Simulation summary

α-cristobalite SiO2(101) with 4.9 single silanols per nm², C atom (in a molecule with no bond to the surface; bonded to H, 2 C and Co; one of 5 alike) of intact adsorbed CoCp(CO)2, coverage 0.61 per nm²
functional: HSE06 ΔSCF on r2SCAN+rVV10 geometries
remark: not checked against measurements
core-level C 1s binding-energy shift (relative to C bonded to H, 2 C and Co in gaseous CoCp(CO)2): -0.05 eV